Calculated properties

We ran HSE06-D3//r2SCAN+rVV10 on HF/α-cristobalite SiO2(101) with 4.9 Si–CH3 nm⁻² (coverage 0.61 × 10¹⁴ cm⁻², molecular state) (remark: not checked against measurements) and found that its adsorption energy, negative when adsorption is favourable is -0.38 eV.

We ran optB88-vdW//rev-vdW-DF2 on SiBr3I adsorbed on Si-terminated hexagonal MoSi2(10-11) (remark: the same calculation in rev-vdW-DF2 missed its lab check) and found that its surface binding energy of the adsorbate, E_b (negative if bound) is -0.74 eV and its ΔE_form (ref. HBr(g), SiH4(g), HI(g), H2(g)) is -3.73 eV.

We ran HSE06-D3//r2SCAN+rVV10 on EtOH adsorbed on hydroxylated α-Al2O3(0001), with 15.3 bridging OH per nm² (coverage 0.73 × 10¹⁴ cm⁻², molecular state) (remark: not checked against measurements) and found that its adsorption energy, negative when adsorption is favourable is -0.78 eV.

We ran optB88-vdW//rev-vdW-DF2 on BI3 adsorbed on Cu(111) (remark: the same calculation in rev-vdW-DF2 missed its lab check; some starts fell apart, so it may be short-lived) and found that its surface binding energy of the adsorbate, E_b (negative if bound) is -1.84 eV and its ΔE_f (vs. HI(g), BH3(g), H2(g)) is -3.53 eV.

When SiH3(NMe2) adsorbed on bare bixbyite In2O3(111) (coverage 0.56 × 10¹⁴ cm⁻², molecular state) is calculated with r2SCAN+rVV10 (remark: not checked against measurements; partly dissociated, with a bond stretched by over 18%; at best metastable, as a reacted form is lower in r2SCAN+rVV10), the adsorption energy, negative when adsorption is favourable is -1.58 eV.

When the Al(C2H5)3/NiAl(110) adsorption system (Al/Ni-terminated, 6.4 CO/nm² preadsorbed) (surface cell area 0.94 nm²) is calculated with r2SCAN+rVV10//rev-vdW-DF2 (remark: the same calculation in rev-vdW-DF2 missed its lab check on clean surfaces), the surface binding energy of the adsorbate, E_b (negative if bound) is -0.87 eV.

When BCl3 adsorbed on bare C54-TiSi2(001) (coverage 0.64 per nm², intact) is calculated with r2SCAN+rVV10 (remark: not checked against measurements; the thin slab distorts; the surface is metastable, as it has a lower form), the adsorption energy, negative when adsorption is favourable is -2.47 eV.

When SiI2 on the Si-terminated (110) surface of Mo5Si3 is calculated with RPBE//rev-vdW-DF2 (remark: the same calculation in rev-vdW-DF2 missed its lab check), the surface binding energy of the adsorbate, E_b (negative if bound) is -1.84 eV and the ΔE_f (vs. HI(g), SiH4(g), H2(g)) is -1.86 eV.

When TaCp(CO)4 adsorbed on Al-terminated Al3Ta(110) is calculated with RPBE//rev-vdW-DF2 (remark: the same calculation in rev-vdW-DF2 missed its lab check), the surface binding energy of the adsorbate, E_b (negative if bound) is 1.12 eV and the E_form using solid Ta and CH4, H2O and H2 gases as references is 15.13 eV.

When SiO adsorbed on Si-terminated NbSi2(10-12) is calculated with optB88-vdW//rev-vdW-DF2 (remark: the same calculation in rev-vdW-DF2 missed its lab check), the surface binding energy of the adsorbate, E_b (negative if bound) is -2.65 eV and the ΔE_f (vs. H2O(g), SiH4(g), H2(g)) is -1.43 eV.

When the N2H4/Ir(211) adsorption system is calculated with optB88-vdW//rev-vdW-DF2 (remark: the same calculation in rev-vdW-DF2 missed its lab check), the surface binding energy of the adsorbate, E_b (negative if bound) is -2.02 eV and the reaction energy of formation from gaseous NH3 and gaseous H2 is -0.13 eV.

When Cl2 adsorbate on 4H-SiC(0001) with a complete Si–OH termination layer (coverage 1.02 × 10¹⁴ cm⁻², molecular state) is calculated with RPBE-D3//r2SCAN+rVV10 (remark: not checked against measurements; an idealized termination), the adsorption energy, negative when adsorption is favourable is -0.21 eV.

We ran HSE06-D3//r2SCAN+rVV10 on MeCHO adsorbed on bare α-MoO3(010) (coverage 0.77 per nm², intact) (remark: at best metastable, as a reacted form is lower in r2SCAN+rVV10) and found that its adsorption energy, negative when adsorption is favourable is -0.36 eV.

We ran RPBE//rev-vdW-DF2 on Al(CH3CH(CH2)CH3)2(EtCp) adsorbed on Al-terminated RuAl(100) (remark: the same calculation in rev-vdW-DF2 missed its lab check) and found that its surface binding energy of the adsorbate, E_b (negative if bound) is 0.08 eV and its formation energy relative to Al(s), CH4(g) and H2(g) is 14.57 eV.

We ran r2SCAN+rVV10 on HexSH adsorbed on bare Cu2O(111) (coverage 0.81 × 10¹⁴ cm⁻², molecular state) (remark: not checked against measurements) and found that its adsorption energy, negative when adsorption is favourable is -2.12 eV.

We ran HSE06-D3//r2SCAN+rVV10 on EtOH adsorbed on chlorinated monoclinic HfO2(-111), with 2.3 terminal Cl and 6.9 bridging Cl per nm² (coverage 0.76 per nm², intact) (remark: not checked against measurements) and found that its adsorption energy, negative when adsorption is favourable is -0.58 eV.